Simulation summary

compound & symmetry & case & functional & remark & result \\
\hline
O vacancy in the vicinity of the a-SiO$_{2}$/a-Al$_{2}$O$_{3}$ interface & - & 0.5 Å into the amorphous SiO2 from interface 1, total charge +2, reaction: H in the O vacancy + H on a nearby anion → the vacancy + H2 & r2SCAN meta-GGA & one path at one site in one model; an end point may not be fully relaxed; the products have a lower arrangement; not checked against measurements & reverse barrier 0.21 eV; reaction energy (final less initial state) 1.26 eV \\
wurtzite aluminum nitride & P6$_{3}$mc, #186 & lithium substituting for aluminum next to zinc substituting for aluminum, minimum-energy configuration at every charge state & DD-r2SCAN & the pair may not be bound; not checked against measurements & relaxation volume (charge -2, Fermi level at the valence band top) 8.0 Å³; relaxation volume (charge -2, Fermi level at the conduction band bottom) -6.0 Å³; slope of the formation energy with tensile biaxial strain in the (001) plane (charge -2, Fermi level at the valence band top) -428 meV/%; slope of the formation energy with tensile strain under uniaxial stress along [100] (charge -2, Fermi level at the valence band top, minimum over orientations) -154 meV/%; slope of the formation energy with tensile strain under uniaxial stress along [100] (charge -2, Fermi level at the valence band top, maximum over orientations) -151 meV/% \\
2H-molybdenum diselenide & - & copper substituting for molybdenum & r2SCAN+rVV10 with HSE06 band edges & such peaks were too low in GaN; this method missed its lab check on levels & emission peak if radiative (electron capture at charge 0) 0.82 eV \\
NiSi & Pnma & O trapped at a vacancy of Ni & RPBE on rescaled r2SCAN geometries & not checked against measurements & log10 of the vacancies per host atom needed to trap half of the O (100 °C) -27.3; log10 of the vacancies per host atom needed to trap half of the O (400 °C) -15.1; log10 of the vacancies per host atom needed to trap half of the O (800 °C) -9.4 \\
interstitial H near the interface of HfO2 on Ge(001) & - & 0.2 Å into the Ge from interface 1, the upper (001) face of Ge against HfO2, bonded to 1 O at charge +1, bonded to 1 O at charge -1, Fermi level at the VBM of Ge, against H2 molecules & r2SCAN meta-GGA & one site in one model; its rebonding leaves an atom further out short of a bond; not checked against measurements & formation energy (charge 0) 1.03 eV \\
wurtzite zinc oxide & P6$_{3}$mc, #186 & silicon substituting for zinc next to an oxygen monovacancy, total magnetic moment 1 μB for q = +3 and 0 μB for q = +2 & DD-r2SCAN & one charge is never the lowest (negative U); the pair isn't bound at some charges; such values missed their lab check & emission width at 0 K (electron capture at charge +3) 0.34 eV; emission width at 0 K (hole capture at charge +2) 0.42 eV \\
a-In-Ga-O (cation ratio In:Ga = 1:5) & - & Ga atom (bonded to 4 O; 3.52 Å from the defect) at an O vacancy with two H 3.9 and 4.1 Å away (charge 0; as two H on metals; the missing O was bonded to 3 Ga; the metals nearest to the vacant site are Ga at 2.1 Å, Ga at 2.1 Å, Ga at 2.8 Å, Ga at 2.9 Å and Ga at 2.9 Å) & r2SCAN meta-GGA & such values missed their lab check; a learned potential made the glass; includes a lasting rearrangement of the glass & quadrupole coupling C_Q of ⁷¹Ga 17.9 MHz; field-gradient asymmetry η 0.72 \\
molybdenum monocarbide (MoC) & P-6m2, #187 & vanadium in an interstitial position & r2SCAN meta-GGA & not checked against measurements & solution energy (against bulk V) 6.47 eV \\
β-Ga2O3 & C2/m & N on O's site next to Sn on Ga's site, charge +1, spin 1/2, on the Ga site with 6 O at a mean 2.00 Å and the O site with 3 Ga at a mean 1.87 Å, about Cs symmetry, nucleus: O with 3 Ga at 1.82 to 1.95 Å, 2.93 Å from the atom with the most spin, mean of 2 alike & HSE06 hybrid DFT & - & isotropic ¹⁷O hyperfine coupling a -1.19 MHz; axial ¹⁷O hyperfine coupling b (A∥ = a + 2b) -2.38 MHz; quadrupole coupling eQVzz/h of ¹⁷O 5.25 MHz; field-gradient asymmetry η 0.39; net spin on the atom (in its Voronoi cell) 0.011 electrons; net p spin on the atom (in its PAW sphere) 0.010 electrons \\
periclase (magnesium oxide) & - & gallium substituting for magnesium next to scandium substituting for magnesium, minimum-energy configuration at every charge state & r2SCAN meta-GGA & not checked against measurements & transition level above valence band (0/-1) 5.67 eV; pressure coefficient of the transition level's height above the valence band (0/-1) 26 meV/GPa; pressure coefficient of the transition level's depth below the conduction band (0/-1) 36 meV/GPa \\
single gas-phase pair of neutral Lu and Hg atoms & - & lowest of the calculated electronic states & scalar-relativistic r2SCAN & - & highest occupied orbital energy (2.8 Å apart) -3.24 eV \\
reaction Mo(HN(CH3)2)(N(CH3)2)3(NH2)* → Mo(N(CH3)2)3(NH2)* + HN(CH3)2* on Mo/N-terminated β-Mo2N(001) & - & - & rev-vdW-DF2 & this method puts whole depositions too far uphill & reaction energy (each species adsorbed separately) -1.15 eV \\
ZrO$_{2}$:(Ca,Nb) in the polar Pca2₁ phase, on 6.25% and 12.5% of cation sites respectively & - & no applied stress, one SQS realization with cell contents Zr$_{26}$Nb$_{4}$Ca$_{2}$O$_{64}$ & r2SCAN+rVV10 & not checked against measurements & Hill bulk modulus 197 GPa; Hill shear modulus 98 GPa \\
CoSi & P213 & free-standing 0.76 nm thick (111) film, 12 atomic layers, unlike faces with the top one Co-terminated and cut 0.71 Å above the next Si layer, with 3 O atoms/nm² adsorbed in an ordered layer on the top face, 300 K, current along [1-21] & PBEsol on rescaled r2SCAN geometries & not checked against measurements; functionals differ widely on its moments; another spin state competes & ballistic conductance per width 2.60 G₀/nm; ballistic conductance per cross-sectional area 0.265 ×10¹⁵ S/m²; ratio to the bulk's ballistic conductance per area 3.45; ratio to the bulk's conductivity (at the same constant relaxation time) 2.12; share of the ballistic conductance in the majority spin channel 45 %; ratio to the clean film's ballistic conductance (along the same crystal direction) 0.931 \\
(110) surface of silicon with every outermost atom terminated by a single hydrogen atom & - & etch step (*Si)(*SiH)2SiF + H2O2(g) → (*Si)(*SiH)SiF(OH) + *SiH(OH) (H2O2 breaking the Si-Si chain bond), A$_{cell}$ = 1.25 nm² & r2SCAN+rVV10 & - & length of the new Si-O bond in the product (shorter of two) 1.64 Å; length of the new Si-O bond in the product (longer of two) 1.68 Å \\
rutile (titanium dioxide) & - & nickel substituting for titanium, charge -1, spin 1/2, about C2h symmetry, nucleus: Ni with 6 O at 1.91 to 2.05 Å, part of the defect and with the most spin & r2SCAN on HSE06 geometries & not checked against measurements & quadrupole coupling eQVzz/h of ⁶¹Ni -29.3 MHz \\